{"compound": "Au₇Ag₅(010)", "space_group": "C2/m, No. 12", "system": "13.0 Å film", "method": "BEEF-vdW", "WF [eV]": 4.89}
{"compound": "BaCa₂Mg₉", "space_group": "R3̄m, No. 166", "method": "LDA", "remark": "doubtful: it includes the strain energy of another functional's geometry", "ΔH_f [eV/atom]": -0.11}
{"compound": "Cd₃Hg₂S₂Te₃(010)", "space_group": "Cm, No. 8", "system": "6.6 Å film", "method": "PBEsol", "calculated smallest direct gap [eV]": 1.226}
{"compound": "La₂Ir₃NiP₄", "space_group": "P4̄m2, No. 115", "system": "neutral antisite phosphorus on the nickel sublattice (P_Ni), 40-atom cell", "method": "PBEsol", "DOS near E_F (about ±0.4 eV) [states/eV per atom]": 0.420}
{"compound": "Rh₃Cu(112̄0)", "space_group": "R3̄m, No. 166", "system": "5.3 Å film", "method": "HSE06", "calculated band gap [eV]": 0.00}
{"compound": "Nb₅In", "space_group": "P4/mmm, No. 123", "method": "PBEsol", "C33 [GPa]": 233.2, "C44 [GPa]": 40.66, "isotropic Poisson ratio (VRH)": 0.360, "polycrystalline longitudinal elastic wave velocity v_l [km/s]": 5.143, "speed of sound (shear waves, polycrystal) [km/s]": 2.407, "θ_D^el [K]": 307.3}
{"compound": "MgSc₃S", "space_group": "Pm3̄m, No. 221", "method": "r²SCAN+rVV10", "ΔH_f [eV/atom]": -0.82}
{"compound": "CsRbHOCl", "space_group": "Cm, No. 8", "system": "neutral chlorine-site vacancy (V_Cl), 30-atom cell", "method": "r2SCAN", "net magnetic moment of the simulation cell (spin only) [Bohr magnetons]": 1, "largest on-site spin moment [Bohr magnetons]": 0.015}
{"compound": "RbLiO(100)", "space_group": "Pnma, No. 62", "system": "9.7 Å film", "method": "PBEsol", "mean distance to the closest neighbouring atom [Å]": 2.148, "slab thickness d between the centres of the outermost atoms [Å]": 6.925, "shortest nearest-neighbor distance [Å]": 1.825}
{"compound": "Sc₃Au₂Ga₄(001)", "space_group": "C2/m, No. 12", "system": "14.6 Å film", "method": "r2SCAN", "DOS near E_F (about ±0.2 eV) [states/eV per atom]": 0.426}
{"compound": "CsTlIn₂I₄", "space_group": "P2/m, No. 10", "system": "neutral iodine-site vacancy (V_I) (next to 1 Cs, 3 In and 2 Tl), 32-atom cell", "method": "HSE06", "calculated largest energy gap near the Fermi level [eV]": 1.581, "calculated energy separation between the highest filled and lowest empty states [eV]": 0.525, "net magnetic moment of the simulation cell (spin only) [Bohr magnetons]": 1, "largest on-site spin moment [Bohr magnetons]": 0.109}
{"compound": "RhPt₂Al₄(101̄1)", "space_group": "R3̄m, No. 166", "system": "10.8 Å film", "method": "r²SCAN+SOC", "remark": "doubtful: it includes the strain energy of another functional's geometry", "γ_surf [J/m^2]": 1.84}
{"compound": "BaCaIrGa(112̄0)", "space_group": "R3m, No. 160", "system": "4.3 Å film", "method": "PBEsol", "calculated band gap [eV]": 0.00}
{"compound": "KAgZrF₆", "space_group": "P312, No. 149", "system": "neutral interstitial silver (Agᵢ), 27-atom cell", "method": "LDA", "remark": "doubtful", "net magnetic moment of the simulation cell (spin only) [Bohr magnetons]": 0.472, "largest on-site spin moment [Bohr magnetons]": 0.186}
{"compound": "La2InGa", "space_group": "Fm-3m", "method": "r²SCAN+D3(BJ)-ATM", "V/N [A^3/atom]": 28.6}
{"compound": "Ga₂GeO₅", "space_group": "Cmcm, No. 63", "method": "PBEsol", "ΔH_f [eV/atom]": -1.86}
{"compound": "CoNi₂B", "space_group": "Cmcm, No. 63", "method": "HSE06", "DOS near E_F (about ±0.2 eV) [states/eV per atom]": 0.257, "spin polarization ratio near the Fermi energy [%]": -13.59, "largest on-site spin moment [Bohr magnetons]": 2.048}
{"compound": "Nb₁₀Sn₇", "space_group": "P3̄1m, No. 162", "system": "substitutional cadmium impurity at the tin site (Cd_Sn) (6-fold site), 1 in 14", "method": "PBEsol", "DOS near E_F (about ±0.4 eV) [states/eV per atom]": 0.641}
{"compound": "BaI₂O₆", "space_group": "C2/c, No. 15", "system": "substitutional nitrogen impurity at the oxygen site (N_O) (site 3 of 3), 1 in 24", "method": "HSE06", "ΔE_sub [eV]": 4.91}
{"compound": "Ti₂Ta₂Co", "space_group": "I4/mmm, No. 139", "system": "neutral antisite tantalum on the cobalt sublattice (Ta_Co), 25-atom cell", "method": "HSE06", "DOS near E_F (about ±0.4 eV) [states/eV per atom]": 0.834, "spin polarization ratio near the Fermi energy [%]": -9.02, "largest on-site spin moment [Bohr magnetons]": 1.602}
{"compound": "Sc₃CP", "space_group": "Cmcm, No. 63", "system": "substitutional sulfur impurity at the carbon site (S_C), 1 in 6", "method": "r2SCAN", "ΔE_sub [eV]": -2.49}
{"compound": "Pd₂InGa(110)", "space_group": "P4/mmm, No. 123", "system": "8.7 Å film", "method": "r2SCAN", "calculated band gap [eV]": 0.00}
{"compound": "NiPtSi₂", "space_group": "Pmn2₁, No. 31", "method": "PBEsol", "V/N [A^3/atom]": 13.4}
{"compound": "W₂MoCrN₄(112̄0)", "space_group": "P6̄m2, No. 187", "system": "5.6 Å film", "method": "PBEsol", "DOS near E_F (about ±0.2 eV) [states/eV per atom]": 0.582}
{"compound": "KAgCdS₂", "space_group": "P2/c, No. 13", "system": "neutral interstitial sulfur (Sᵢ), 30-atom cell, from the pure elements", "method": "HSE06", "formation energy E_f [eV]": 0.59}
{"compound": "Rb₂NaCrF₆", "space_group": "Fm3̄m, No. 225", "system": "substitutional barium impurity at the rubidium site (Ba_Rb), 1 in 6", "method": "r2SCAN", "net magnetic moment of the simulation cell (spin only) [Bohr magnetons]": 10, "largest on-site spin moment [Bohr magnetons]": 2.939}
{"compound": "CaPt₄P₂", "space_group": "P4₂/mnm, No. 136", "system": "neutral phosphorus-site vacancy (V_P), 28-atom cell", "method": "HISS", "DOS near E_F (about ±0.4 eV) [states/eV per atom]": 0.329}
{"compound": "CoPt2", "space_group": "I4/mmm", "system": "(110) surface, 5.7 Å film", "method": "r2SCAN", "net magnetic moment μ [μB/atom]": 0.99}
{"compound": "Ca10N4SeS3", "space_group": "P1", "method": "vdW-DF3-opt2", "enthalpy of mixing ΔH_mix from the C2/m end members Ca₅N₂Se₂ and Ca₅N₂S₂ [meV/atom]": 1.416}
{"compound": "La₂Ni₃Si₂(001)", "space_group": "C2/m, No. 12", "system": "5.9 Å film", "method": "HSE12", "WF [eV]": 3.44}
{"compound": "NaAuSe₂", "space_group": "P2₁/c, No. 14", "system": "neutral helium at an interstitial site (Heᵢ), 32-atom cell", "method": "HSE06", "calculated largest energy gap near the Fermi level [eV]": 1.612, "calculated energy separation between the highest filled and lowest empty states [eV]": 1.612}
{"compound": "Sr₂CoCuP₂(112̄0)", "space_group": "P6̄m2, No. 187", "system": "7.8 Å film", "method": "HSE06", "net magnetic moment μ [μB/atom]": 0.33}